Relaxed structures from a DFT study of these cases:
- a layer of atomic N on the Al/Ni-terminated NiAl(110) surface; 5.7 N atoms/nm²
- subsurface interstitial N under the Al/Ni-terminated NiAl(110) surface
- inward diffusion of N at the Al/Ni-terminated NiAl(110) surface
- outward diffusion of N at the Al/Ni-terminated NiAl(110) surface
- the transition state for diffusion of N into the Al/Ni-terminated NiAl(110) surface

They can include metastable forms, forms that only their symmetry keeps from distorting, and reference structures, such as a clean host or a free molecule. Many lattices were held, and may come from another functional. Learned potentials proposed many of the starting structures, and made any amorphous part.

A slab (36 Al, 4 N and 36 Ni atoms), relaxed in rev-vdW-DF2 with the first 24 atoms held:
76
Lattice="8.6358 0 0 -2.8786 8.1419 0 0 0 23.7" pbc="T T F"
Ni 0 0 5.5
Al 6.237 0.678 5.5
Ni 3.838 1.357 5.5
Al 1.439 2.035 5.5
Ni -0.96 2.714 5.5
Al 5.277 3.392 5.5
Ni 2.879 4.071 5.5
Al 0.48 4.75 5.5
Ni -1.919 5.428 5.5
Al 4.318 6.106 5.5
Ni 1.919 6.785 5.5
Al -0.48 7.463 5.5
Al 4.318 0 7.535
Ni 1.919 0.678 7.535
Al -0.48 1.357 7.535
Ni 5.757 2.035 7.535
Al 3.358 2.714 7.535
Ni 0.959 3.392 7.535
Al -1.439 4.071 7.535
Ni 4.798 4.75 7.535
Al 2.399 5.428 7.535
Ni 0 6.106 7.535
Al -2.399 6.785 7.535
Ni 3.838 7.463 7.535
Al 6.228 0.674 9.542
Ni -0.955 2.706 9.546
Al 0.481 4.754 9.55
Al 4.301 6.099 9.547
Ni 3.843 1.341 9.639
Al 1.444 2.023 9.551
Al 5.274 3.392 9.552
Ni 2.88 4.063 9.608
Ni 6.71 5.436 9.552
Ni 1.902 6.808 9.597
Al -0.482 7.466 9.553
Ni 5.75 8.132 9.559
Ni 5.822 2.035 11.524
Ni 0.92 3.347 11.543
Ni 3.818 7.467 11.536
Ni 1.857 0.642 11.565
Al 8.159 1.33 11.597
Al 3.359 2.705 11.641
Al 7.178 4.069 11.568
Ni 4.807 4.763 11.567
Al 2.357 5.455 11.597
Ni -0.062 6.11 11.55
Al 6.221 6.785 11.609
Al 4.297 0.006 11.733
Al 0.429 4.715 13.54
Al 6.322 0.629 13.622
Al 1.524 2.051 13.616
N 3.398 2.646 13.582
Ni 7.632 2.69 13.587
Al 5.236 3.321 13.611
Ni 6.672 5.389 13.624
Al 4.377 6.204 13.594
Ni 0.086 0.004 13.729
Ni 2.808 4.469 13.748
Ni 1.955 6.734 13.739
Al -0.473 7.353 13.719
Ni 4.023 0.861 14.109
Ni 0.872 3.382 15.542
Ni 4.83 4.831 15.495
Ni 5.797 1.964 15.594
Ni -0.026 5.684 15.612
Ni 1.813 0.904 15.709
Al 3.277 2.938 15.685
Ni 3.974 7.441 15.682
Al 8.13 1.384 15.766
Al 7.072 3.937 15.789
Al -2.349 6.757 15.828
Al 2.355 5.318 16.029
N 4.034 1.366 16.137
N -0.674 7.291 16.434
Al 1.137 7.763 16.543
N 2.68 6.888 16.901

A slab (36 Al, 4 N and 36 Ni atoms), relaxed in rev-vdW-DF2 with the first 24 atoms held:
76
Lattice="8.6358 0 0 -2.8786 8.1419 0 0 0 23.7" pbc="T T F"
Ni 0 0 5.5
Al 6.237 0.678 5.5
Ni 3.838 1.357 5.5
Al 1.439 2.035 5.5
Ni -0.96 2.714 5.5
Al 5.277 3.392 5.5
Ni 2.879 4.071 5.5
Al 0.48 4.75 5.5
Ni -1.919 5.428 5.5
Al 4.318 6.106 5.5
Ni 1.919 6.785 5.5
Al -0.48 7.463 5.5
Al 4.318 0 7.535
Ni 1.919 0.678 7.535
Al -0.48 1.357 7.535
Ni 5.757 2.035 7.535
Al 3.358 2.714 7.535
Ni 0.959 3.392 7.535
Al -1.439 4.071 7.535
Ni 4.798 4.75 7.535
Al 2.399 5.428 7.535
Ni 0 6.106 7.535
Al -2.399 6.785 7.535
Ni 3.838 7.463 7.535
Ni 7.661 2.712 9.547
Al 6.235 0.683 9.56
Ni 3.845 1.359 9.557
Al 1.438 2.021 9.573
Al 5.268 3.397 9.57
Ni 2.864 4.058 9.6
Al 0.477 4.749 9.564
Ni -1.92 5.44 9.551
Al 4.312 6.09 9.574
Ni 1.914 6.789 9.563
Al -0.483 7.472 9.563
Ni 5.756 8.123 9.571
Ni 1.934 0.642 11.644
Al -0.465 1.317 11.573
Ni 5.758 2.048 11.61
Al 3.352 2.709 11.619
Ni 0.941 3.379 11.594
Al 7.175 4.103 11.564
Ni 4.787 4.728 11.647
Al 2.388 5.432 11.611
Ni -0.019 6.137 11.577
Al 6.232 6.781 11.624
Ni 3.826 7.468 11.574
Al 1.443 8.139 11.603
Ni -0.857 2.742 13.419
Al 0.492 4.769 13.549
Al 6.269 0.684 13.632
Ni 3.803 1.311 13.551
Al 1.478 2.047 13.622
Ni 6.647 5.421 13.642
Al 4.299 6.169 13.591
Ni 1.929 6.805 13.634
Al 5.277 3.301 13.747
Ni 2.916 4.128 13.701
Ni -2.834 8.094 13.733
Al -0.462 7.427 13.765
N 6.616 2.28 14.982
Ni 0.896 3.425 15.509
Ni 4.726 4.884 15.499
Ni -0.08 5.703 15.596
Ni 1.868 0.913 15.702
Al -0.48 1.379 15.688
Ni 5.091 1.382 15.653
Ni 3.859 7.455 15.675
Al 7.003 3.976 15.789
Al 6.179 6.758 15.826
Al 3.262 2.993 15.932
Al 2.296 5.427 15.874
N -0.815 7.227 16.5
N 3.541 1.397 16.743
N 2.501 6.98 16.85
Al 0.874 7.76 16.97

A slab (36 Al, 4 N and 36 Ni atoms), relaxed in rev-vdW-DF2 with the first 24 atoms held:
76
Lattice="8.6358 0 0 -2.8786 8.1419 0 0 0 23.7" pbc="T T F"
Ni 0 0 5.5
Al 6.237 0.678 5.5
Ni 3.838 1.357 5.5
Al 1.439 2.035 5.5
Ni -0.96 2.714 5.5
Al 5.277 3.392 5.5
Ni 2.879 4.071 5.5
Al 0.48 4.75 5.5
Ni -1.919 5.428 5.5
Al 4.318 6.106 5.5
Ni 1.919 6.785 5.5
Al -0.48 7.463 5.5
Al 4.318 0 7.535
Ni 1.919 0.678 7.535
Al -0.48 1.357 7.535
Ni 5.757 2.035 7.535
Al 3.358 2.714 7.535
Ni 0.959 3.392 7.535
Al -1.439 4.071 7.535
Ni 4.798 4.75 7.535
Al 2.399 5.428 7.535
Ni 0 6.106 7.535
Al -2.399 6.785 7.535
Ni 3.838 7.463 7.535
Al 6.227 0.685 9.548
Al 0.48 4.734 9.544
Al 4.317 6.095 9.55
Al -0.486 7.479 9.546
Ni 8.621 0.012 9.558
Ni 3.833 1.331 9.61
Al 1.441 2.033 9.576
Ni 7.662 2.697 9.553
Al 5.255 3.386 9.581
Ni 2.859 4.076 9.591
Ni 6.717 5.424 9.578
Ni 1.942 6.796 9.567
Ni -0.22 6.034 11.444
Ni 3.888 7.491 11.514
Ni 1.904 0.677 11.627
Al -0.469 1.361 11.607
Ni 5.746 1.974 11.605
Al 3.353 2.696 11.64
Ni 0.952 3.389 11.605
Al 7.143 4.031 11.594
Ni 4.722 4.778 11.62
Al 6.195 6.797 11.61
Al 2.369 5.459 11.655
Al 1.438 8.1 11.702
N 1.123 6.501 12.795
Al 6.304 0.699 13.641
Al 1.463 2.065 13.592
Ni -0.964 2.747 13.619
Al 5.323 3.395 13.609
Al 0.555 4.795 13.62
Ni -1.905 5.466 13.648
Al 4.3 6.14 13.617
Ni 3.868 1.418 13.72
Ni 2.995 4.016 13.711
Ni -2.821 8.091 13.672
Al -0.413 7.478 13.756
Ni 1.964 7.069 14.431
Ni 0.962 3.4 15.547
Ni 4.888 4.796 15.502
Ni 1.768 0.97 15.633
Ni 5.815 2.084 15.61
Ni 4.093 7.498 15.611
Al -0.509 1.441 15.747
Ni 0.088 5.781 15.739
Al 7.197 4.028 15.756
Al -2.28 6.762 15.845
Al 3.334 2.79 15.913
Al 2.505 5.192 16.021
N 2.443 6.979 16.361
N -0.598 7.436 16.396
Al 3.987 0.043 16.623
N 4.486 1.758 16.874

A slab (36 Al, 4 N and 36 Ni atoms), relaxed in rev-vdW-DF2 with the first 24 atoms held:
76
Lattice="8.6358 0 0 -2.8786 8.1419 0 0 0 23.7" pbc="T T F"
Ni 0 0 5.5
Al 6.237 0.678 5.5
Ni 3.838 1.357 5.5
Al 1.439 2.035 5.5
Ni -0.96 2.714 5.5
Al 5.277 3.392 5.5
Ni 2.879 4.071 5.5
Al 0.48 4.75 5.5
Ni -1.919 5.428 5.5
Al 4.318 6.106 5.5
Ni 1.919 6.785 5.5
Al -0.48 7.463 5.5
Al 4.318 0 7.535
Ni 1.919 0.678 7.535
Al -0.48 1.357 7.535
Ni 5.757 2.035 7.535
Al 3.358 2.714 7.535
Ni 0.959 3.392 7.535
Al -1.439 4.071 7.535
Ni 4.798 4.75 7.535
Al 2.399 5.428 7.535
Ni 0 6.106 7.535
Al -2.399 6.785 7.535
Ni 3.838 7.463 7.535
Ni 6.712 5.418 9.539
Al 4.278 6.094 9.532
Al -0.487 7.463 9.549
Ni 8.614 0.007 9.553
Al 6.23 0.685 9.567
Ni 3.839 1.34 9.587
Al 1.44 2.024 9.585
Ni 7.669 2.708 9.553
Al 5.273 3.381 9.557
Ni 2.877 4.059 9.573
Al 0.478 4.758 9.592
Ni 1.901 6.808 9.6
Al 6.123 6.748 11.466
Ni 1.959 0.668 11.629
Al 8.15 1.349 11.614
Ni 5.774 2.052 11.607
Al 3.356 2.715 11.617
Ni 0.936 3.358 11.61
Al -1.428 4.07 11.579
Ni 4.784 4.737 11.56
Al 2.385 5.411 11.609
Ni 0 6.148 11.649
Ni 3.824 7.455 11.58
Al 4.358 0.024 11.683
N -1.33 7.208 12.828
Al 1.497 2.093 13.64
Ni -0.956 2.732 13.625
Al 5.359 3.447 13.61
Al 0.577 4.729 13.619
Al 4.365 6.115 13.598
Ni 2.051 6.747 13.647
Al 6.287 0.668 13.664
Ni 3.93 1.486 13.655
Ni 2.998 4.108 13.714
Ni -1.848 5.459 13.654
Ni -2.853 8.074 13.797
Al -0.102 7.61 14.146
Ni 4.909 4.828 15.511
Ni 5.79 2.067 15.589
Ni 0.957 3.392 15.601
Ni 1.743 1.05 15.73
Ni 0.114 5.706 15.686
Ni 4.015 7.449 15.655
Al 8.089 1.416 15.76
Al 7.177 4.006 15.792
Al 3.345 2.875 15.916
Al 2.484 5.313 15.924
Al -2.282 6.768 15.947
N -0.482 7.455 16.183
Al 1.263 8.055 16.696
N 4.409 1.687 16.772
N 2.637 6.903 16.782

A slab (36 Al, 4 N and 36 Ni atoms), relaxed in rev-vdW-DF2 with the first 24 atoms held:
76
Lattice="8.6358 0 0 -2.8786 8.1419 0 0 0 23.7" pbc="T T F"
Ni 0 0 5.5
Al 6.237 0.678 5.5
Ni 3.838 1.357 5.5
Al 1.439 2.035 5.5
Ni -0.96 2.714 5.5
Al 5.277 3.392 5.5
Ni 2.879 4.071 5.5
Al 0.48 4.75 5.5
Ni -1.919 5.428 5.5
Al 4.318 6.106 5.5
Ni 1.919 6.785 5.5
Al -0.48 7.463 5.5
Al 4.318 0 7.535
Ni 1.919 0.678 7.535
Al -0.48 1.357 7.535
Ni 5.757 2.035 7.535
Al 3.358 2.714 7.535
Ni 0.959 3.392 7.535
Al -1.439 4.071 7.535
Ni 4.798 4.75 7.535
Al 2.399 5.428 7.535
Ni 0 6.106 7.535
Al -2.399 6.785 7.535
Ni 3.838 7.463 7.535
Ni 3.894 1.359 9.537
Ni 7.66 2.7 9.541
Al 0.458 4.794 9.528
Ni 6.687 5.427 9.532
Ni 5.716 8.115 9.53
Al 6.246 0.678 9.559
Al 1.446 2.018 9.594
Al 5.271 3.386 9.556
Ni 2.895 4.072 9.557
Al 4.298 6.095 9.563
Ni 1.928 6.806 9.572
Al -0.479 7.458 9.6
N 1.477 1.991 11.549
Al -0.426 1.35 11.62
Ni 5.758 2.005 11.591
Al 3.325 2.643 11.64
Ni 0.777 3.736 11.6
Al 7.094 4.073 11.598
Ni 4.708 4.69 11.59
Al 2.397 5.476 11.643
Al 6.168 6.693 11.604
Ni 3.857 7.485 11.589
Ni -0.037 6.074 11.666
Al 1.483 8.106 11.675
Ni 2.015 0.208 11.888
Al 1.418 2.064 13.562
Ni 7.587 2.69 13.641
Al 5.256 3.368 13.624
Al 4.328 6.099 13.616
Al 6.246 0.65 13.671
Ni 3.848 1.327 13.733
Ni 2.93 4.084 13.731
Al 0.486 4.747 13.675
Ni 6.699 5.425 13.662
Ni 1.981 6.784 13.739
Ni 5.759 8.069 13.725
Al -0.396 7.395 13.995
Ni 4.839 4.768 15.522
Ni 1.678 0.981 15.627
Ni 5.722 2.035 15.604
Ni 0.884 3.33 15.563
Ni 3.949 7.403 15.65
Ni 0.025 5.663 15.736
Al 8.027 1.369 15.756
Al 7.113 3.951 15.805
Al 3.248 2.816 15.908
Al 2.398 5.25 15.909
Al -2.364 6.73 15.854
N -0.587 7.402 16.164
Al 1.172 8.004 16.539
N 4.323 1.627 16.739
N 2.547 6.855 16.736

A slab (36 Al, 4 N and 36 Ni atoms), relaxed in rev-vdW-DF2 with the first 24 atoms held:
76
Lattice="8.6358 0 0 -2.8786 8.1419 0 0 0 23.7" pbc="T T F"
Ni 0 0 5.5
Al 6.237 0.678 5.5
Ni 3.838 1.357 5.5
Al 1.439 2.035 5.5
Ni -0.96 2.714 5.5
Al 5.277 3.392 5.5
Ni 2.879 4.071 5.5
Al 0.48 4.75 5.5
Ni -1.919 5.428 5.5
Al 4.318 6.106 5.5
Ni 1.919 6.785 5.5
Al -0.48 7.463 5.5
Al 4.318 0 7.535
Ni 1.919 0.678 7.535
Al -0.48 1.357 7.535
Ni 5.757 2.035 7.535
Al 3.358 2.714 7.535
Ni 0.959 3.392 7.535
Al -1.439 4.071 7.535
Ni 4.798 4.75 7.535
Al 2.399 5.428 7.535
Ni 0 6.106 7.535
Al -2.399 6.785 7.535
Ni 3.838 7.463 7.535
Al 1.456 1.982 9.529
Ni 7.658 2.705 9.545
Ni 6.665 5.425 9.531
Ni 1.943 6.815 9.542
Ni 5.725 8.126 9.546
Al 6.232 0.686 9.568
Ni 3.865 1.362 9.568
Al 5.278 3.391 9.56
Ni 2.897 4.066 9.556
Al 0.47 4.762 9.59
Al 4.291 6.101 9.556
Al -0.495 7.479 9.587
N 0.482 4.796 11.549
Al 8.088 1.277 11.638
Ni 5.787 2.076 11.603
Ni 1.041 3.001 11.591
Al -1.408 4.114 11.599
Ni 4.769 4.745 11.586
Al 2.345 5.414 11.631
Al 6.117 6.808 11.614
Ni 3.74 7.432 11.589
Al 4.314 0.074 11.68
Ni 1.864 0.67 11.692
Al 3.397 2.69 11.651
Ni -0.215 6.523 11.828
Al 0.5 4.698 13.54
Al 5.29 3.429 13.629
Al 4.299 6.125 13.622
Al 6.218 0.666 13.682
Ni 3.874 1.403 13.74
Al 1.441 2.036 13.687
Ni 7.59 2.705 13.655
Ni 2.941 4.11 13.74
Ni -1.932 5.483 13.661
Ni 1.927 6.795 13.717
Ni 5.732 8.096 13.745
Al -0.447 7.56 13.97
Ni 4.839 4.811 15.536
Ni 5.715 2.084 15.612
Ni 0.868 3.395 15.566
Ni 0.042 5.72 15.573
Ni 3.97 7.44 15.654
Ni 1.667 1.02 15.758
Al 8.016 1.417 15.774
Al 7.119 4.008 15.806
Al 3.236 2.874 15.912
Al 2.385 5.308 15.913
Al -2.348 6.762 15.863
N -0.572 7.428 16.159
Al 1.182 8.04 16.525
N 4.3 1.669 16.736
N 2.57 6.91 16.735

A slab (36 Al, 4 N and 36 Ni atoms), relaxed in rev-vdW-DF2 with the first 24 atoms held:
76
Lattice="8.6358 0 0 -2.8786 8.1419 0 0 0 23.7" pbc="T T F"
Ni 0 0 5.5
Al 6.237 0.678 5.5
Ni 3.838 1.357 5.5
Al 1.439 2.035 5.5
Ni -0.96 2.714 5.5
Al 5.277 3.392 5.5
Ni 2.879 4.071 5.5
Al 0.48 4.75 5.5
Ni -1.919 5.428 5.5
Al 4.318 6.106 5.5
Ni 1.919 6.785 5.5
Al -0.48 7.463 5.5
Al 4.318 0 7.535
Ni 1.919 0.678 7.535
Al -0.48 1.357 7.535
Ni 5.757 2.035 7.535
Al 3.358 2.714 7.535
Ni 0.959 3.392 7.535
Al -1.439 4.071 7.535
Ni 4.798 4.75 7.535
Al 2.399 5.428 7.535
Ni 0 6.106 7.535
Al -2.399 6.785 7.535
Ni 3.838 7.463 7.535
Ni 2.878 4.065 9.537
Ni 8.63 -0.001 9.575
Al 6.231 0.675 9.561
Ni 3.846 1.348 9.572
Al 1.444 2.015 9.57
Ni 7.676 2.695 9.567
Al 5.281 3.382 9.557
Al 0.463 4.758 9.569
Ni 6.705 5.441 9.57
Al 4.302 6.117 9.551
Ni 1.898 6.795 9.575
Al -0.487 7.466 9.579
Ni 4.802 4.773 11.531
Al 2.386 5.388 11.549
Al 8.136 1.331 11.621
Ni 5.764 1.992 11.603
Al 3.334 2.735 11.556
Ni 0.914 3.357 11.551
Al 7.187 4.071 11.584
Ni -0.038 6.152 11.643
Al 6.227 6.797 11.615
Ni 3.804 7.481 11.598
Al 4.297 0.001 11.669
Ni 1.898 0.626 11.668
Ni 3.736 1.722 13.64
Al 1.372 2.075 13.607
Ni 7.57 2.665 13.636
Al 5.31 3.482 13.563
Ni 2.918 4.088 13.647
Al 0.464 4.655 13.577
Ni -1.863 5.485 13.616
Al 4.389 6.102 13.589
Ni 2.044 6.436 13.624
Al 6.147 0.611 13.732
Ni 5.747 8.12 13.704
Al -0.361 7.531 13.864
N 4.349 0.013 14.2
Ni 4.847 4.784 15.518
Ni 5.71 2.207 15.595
Ni 0.85 3.357 15.595
Ni 0.036 5.698 15.623
Ni 1.592 1.006 15.685
Ni 4.063 7.34 15.684
Al 7.951 1.388 15.777
Al 7.141 4.016 15.807
Al -2.283 6.745 15.811
Al 2.397 5.261 15.948
Al 3.203 2.83 15.971
N -0.524 7.459 15.994
Al 1.316 8.093 16.198
N 4.373 1.69 16.748
N 2.605 6.891 16.712

A slab (36 Al, 4 N and 36 Ni atoms), relaxed in rev-vdW-DF2 with the first 24 atoms held:
76
Lattice="8.6358 0 0 -2.8786 8.1419 0 0 0 23.7" pbc="T T F"
Ni 0 0 5.5
Al 6.237 0.678 5.5
Ni 3.838 1.357 5.5
Al 1.439 2.035 5.5
Ni -0.96 2.714 5.5
Al 5.277 3.392 5.5
Ni 2.879 4.071 5.5
Al 0.48 4.75 5.5
Ni -1.919 5.428 5.5
Al 4.318 6.106 5.5
Ni 1.919 6.785 5.5
Al -0.48 7.463 5.5
Al 4.318 0 7.535
Ni 1.919 0.678 7.535
Al -0.48 1.357 7.535
Ni 5.757 2.035 7.535
Al 3.358 2.714 7.535
Ni 0.959 3.392 7.535
Al -1.439 4.071 7.535
Ni 4.798 4.75 7.535
Al 2.399 5.428 7.535
Ni 0 6.106 7.535
Al -2.399 6.785 7.535
Ni 3.838 7.463 7.535
Al 6.263 0.694 9.533
Ni 3.829 1.376 9.551
Al 1.432 2.048 9.579
Ni -0.958 2.726 9.571
Al 5.284 3.397 9.569
Ni 2.894 4.073 9.557
Al 0.483 4.756 9.58
Ni -1.903 5.438 9.579
Al 4.34 6.093 9.552
Ni 1.957 6.763 9.578
Al -0.471 7.469 9.569
Ni -2.871 8.135 9.575
Al 4.406 0.032 11.47
Ni 3.896 7.462 11.528
Ni 1.854 0.717 11.589
Al -0.48 1.363 11.613
Ni 5.774 2.021 11.591
Al 3.344 2.71 11.602
Ni 0.957 3.44 11.635
Al 7.19 4.074 11.619
Ni 4.785 4.749 11.605
Al 2.412 5.423 11.632
Ni -0.025 6.079 11.615
Al -2.386 6.779 11.646
N 0.813 7.503 13.03
Al 6.23 0.635 13.633
Ni 3.765 1.336 13.61
Al 1.37 2.031 13.616
Al 5.229 3.33 13.614
Al 4.233 6.099 13.614
Ni 7.575 2.683 13.657
Ni 2.892 4.017 13.689
Al 0.486 4.715 13.658
Ni 6.659 5.379 13.672
Ni 5.69 8.072 13.688
Al -0.706 7.387 14.047
Ni 1.937 6.906 14.408
Ni 4.776 4.721 15.504
Ni 5.689 1.989 15.606
Ni 0.827 3.305 15.602
Ni 3.987 7.414 15.648
Ni 1.6 0.956 15.691
Ni -0.011 5.648 15.741
Al 7.974 1.366 15.808
Al 7.061 3.934 15.809
Al 3.245 2.695 15.856
Al 6.195 6.655 15.973
Al 2.394 5.071 16.064
N -0.671 7.377 16.227
N 2.358 6.848 16.403
Al 1.039 8.069 16.631
N 4.348 1.651 16.863

A slab (36 Al, 4 N and 36 Ni atoms), relaxed in rev-vdW-DF2 with the first 24 atoms held:
76
Lattice="8.6358 0 0 -2.8786 8.1419 0 0 0 23.7" pbc="T T F"
Ni 0 0 5.5
Al 6.237 0.678 5.5
Ni 3.838 1.357 5.5
Al 1.439 2.035 5.5
Ni -0.96 2.714 5.5
Al 5.277 3.392 5.5
Ni 2.879 4.071 5.5
Al 0.48 4.75 5.5
Ni -1.919 5.428 5.5
Al 4.318 6.106 5.5
Ni 1.919 6.785 5.5
Al -0.48 7.463 5.5
Al 4.318 0 7.535
Ni 1.919 0.678 7.535
Al -0.48 1.357 7.535
Ni 5.757 2.035 7.535
Al 3.358 2.714 7.535
Ni 0.959 3.392 7.535
Al -1.439 4.071 7.535
Ni 4.798 4.75 7.535
Al 2.399 5.428 7.535
Ni 0 6.106 7.535
Al -2.399 6.785 7.535
Ni 3.838 7.463 7.535
Ni -0.956 2.706 9.548
Al 0.477 4.755 9.549
Al 4.307 6.109 9.549
Ni 8.633 0.003 9.552
Al 6.232 0.677 9.563
Ni 3.843 1.358 9.616
Al 1.448 2.028 9.554
Al 5.275 3.385 9.552
Ni 2.883 4.07 9.568
Ni 6.704 5.429 9.552
Ni 1.911 6.784 9.617
Al -0.482 7.466 9.564
Ni 0.924 3.371 11.526
Ni 4.812 4.766 11.545
Ni 1.851 0.662 11.59
Al 8.127 1.343 11.604
Ni 5.779 2.04 11.575
Al 3.342 2.738 11.619
Al 7.193 4.065 11.582
Al 2.399 5.404 11.624
Ni -0.046 6.086 11.562
Al -2.384 6.794 11.598
Ni 3.864 7.465 11.563
Al 1.418 8.136 11.638
Al 1.386 2.09 13.578
Ni 7.582 2.651 13.637
Al 5.343 3.487 13.601
Al 0.492 4.662 13.561
Ni -1.822 5.5 13.61
Al 4.442 6.107 13.592
N 1.403 8.117 13.563
Al 6.137 0.609 13.709
Ni 2.956 4.096 13.734
Ni -2.865 8.13 13.681
Ni 3.755 1.77 13.797
Ni 2.14 6.403 13.837
Al -0.377 7.52 13.868
Ni 4.882 4.815 15.545
Ni 1.659 1.02 15.642
Ni 5.746 2.125 15.613
Ni 0.878 3.361 15.588
Ni 0.065 5.703 15.602
Ni 4.024 7.396 15.659
Al 8.013 1.39 15.773
Al 7.157 4.009 15.802
Al -2.269 6.777 15.798
Al 3.256 2.845 16.002
Al 2.421 5.25 16.024
N -0.465 7.471 16.022
Al 1.234 8.06 16.62
N 2.607 6.901 16.75
N 4.395 1.681 16.797

A slab (36 Al, 4 N and 36 Ni atoms), relaxed in rev-vdW-DF2 with the first 24 atoms held:
76
Lattice="8.6358 0 0 -2.8786 8.1419 0 0 0 23.7" pbc="T T F"
Ni 0 0 5.5
Al 6.237 0.678 5.5
Ni 3.838 1.357 5.5
Al 1.439 2.035 5.5
Ni -0.96 2.714 5.5
Al 5.277 3.392 5.5
Ni 2.879 4.071 5.5
Al 0.48 4.75 5.5
Ni -1.919 5.428 5.5
Al 4.318 6.106 5.5
Ni 1.919 6.785 5.5
Al -0.48 7.463 5.5
Al 4.318 0 7.535
Ni 1.919 0.678 7.535
Al -0.48 1.357 7.535
Ni 5.757 2.035 7.535
Al 3.358 2.714 7.535
Ni 0.959 3.392 7.535
Al -1.439 4.071 7.535
Ni 4.798 4.75 7.535
Al 2.399 5.428 7.535
Ni 0 6.106 7.535
Al -2.399 6.785 7.535
Ni 3.838 7.463 7.535
Ni 3.841 1.373 9.54
Ni 2.889 4.043 9.55
Al 4.316 6.1 9.547
Ni 1.901 6.794 9.531
Al 6.237 0.689 9.558
Al 1.436 2.02 9.6
Ni -0.944 2.715 9.586
Al 5.288 3.389 9.558
Al 0.476 4.745 9.558
Ni -1.92 5.432 9.575
Al -0.497 7.477 9.579
Ni 5.737 8.133 9.609
Al 2.397 5.39 11.516
Al 4.297 0.05 11.559
Al -0.475 1.344 11.642
Ni 5.771 2.061 11.594
Al 3.347 2.686 11.625
Ni 0.95 3.417 11.639
Al -1.445 4.091 11.622
Ni 4.785 4.727 11.569
Ni -0.021 6.1 11.581
Ni 3.82 7.442 11.551
Ni 1.913 0.646 11.701
Al 6.235 6.771 11.651
Ni 2.079 6.81 13.352
Al 6.293 0.639 13.596
Al 1.402 2.073 13.646
Ni 7.595 2.732 13.641
Al 5.233 3.383 13.618
Ni 2.861 4.109 13.615
Al 4.341 6.137 13.593
Ni 3.834 1.334 13.702
Al 0.445 4.797 13.691
Ni 6.667 5.399 13.714
Al -0.485 7.434 13.726
Ni -2.837 8.096 13.781
N 0.833 6.498 14.753
Ni 5.613 1.851 15.494
Ni 4.701 4.794 15.491
Ni 0.8 3.329 15.588
Ni 1.741 0.854 15.692
Ni 3.914 7.433 15.699
N 3.811 1.256 15.826
Al 8.026 1.347 15.766
Al 3.167 2.953 15.798
Al 2.242 5.433 15.772
Al 6.883 3.772 15.922
Al 6.173 6.757 15.939
Ni -0.33 5.513 15.97
Al 0.994 7.668 16.412
N -0.849 7.29 16.659
N 2.603 6.897 16.862

A slab (36 Al, 4 N and 36 Ni atoms), relaxed in rev-vdW-DF2 with the first 24 atoms held:
76
Lattice="8.6358 0 0 -2.8786 8.1419 0 0 0 23.7" pbc="T T F"
Ni 0 0 5.5
Al 6.237 0.678 5.5
Ni 3.838 1.357 5.5
Al 1.439 2.035 5.5
Ni -0.96 2.714 5.5
Al 5.277 3.392 5.5
Ni 2.879 4.071 5.5
Al 0.48 4.75 5.5
Ni -1.919 5.428 5.5
Al 4.318 6.106 5.5
Ni 1.919 6.785 5.5
Al -0.48 7.463 5.5
Al 4.318 0 7.535
Ni 1.919 0.678 7.535
Al -0.48 1.357 7.535
Ni 5.757 2.035 7.535
Al 3.358 2.714 7.535
Ni 0.959 3.392 7.535
Al -1.439 4.071 7.535
Ni 4.798 4.75 7.535
Al 2.399 5.428 7.535
Ni 0 6.106 7.535
Al -2.399 6.785 7.535
Ni 3.838 7.463 7.535
Al 0.473 4.751 9.549
Al 6.231 0.677 9.568
Ni 3.851 1.359 9.587
Al 1.448 2.018 9.563
Ni -0.949 2.7 9.561
Al 5.274 3.393 9.575
Ni 2.882 4.049 9.557
Ni -1.926 5.446 9.567
Al 4.306 6.101 9.556
Ni 1.899 6.805 9.561
Al -0.488 7.477 9.566
Ni 5.741 8.135 9.564
Ni 0.949 3.361 11.546
Al 2.368 5.418 11.543
Ni 1.907 0.672 11.624
Al 8.149 1.323 11.609
Ni 5.766 2.019 11.608
Al 7.156 4.067 11.561
Ni 4.764 4.783 11.611
Ni -0.054 6.116 11.571
Al 6.217 6.807 11.621
Ni 3.799 7.43 11.585
Al 4.302 0.012 11.662
Al 3.372 2.698 11.657
Al 0.39 4.697 13.471
Al 6.276 0.62 13.636
Al 1.467 2.065 13.587
Ni 7.635 2.7 13.577
Al 5.272 3.411 13.599
Ni 2.918 4.18 13.636
Ni -1.914 5.458 13.633
Ni 1.975 6.72 13.592
Al 4.382 6.189 13.668
Al -0.445 7.469 13.678
Ni 0.07 0.013 13.76
Ni 3.907 1.29 13.827
N 1.664 5.183 14.845
Ni 5.805 2.02 15.508
Ni 1.017 3.422 15.52
Ni 4.973 4.829 15.525
Ni 0.074 5.878 15.589
Ni 1.922 0.961 15.651
Al -0.43 1.479 15.736
Al 7.201 3.996 15.74
Ni 4.027 7.593 15.728
N 4.001 1.359 15.905
Al 3.398 3.055 15.882
Al -2.289 6.824 15.875
Al 2.806 5.49 16.334
N -0.64 7.361 16.554
Al 1.151 7.879 16.702
N 2.738 7.135 17.065
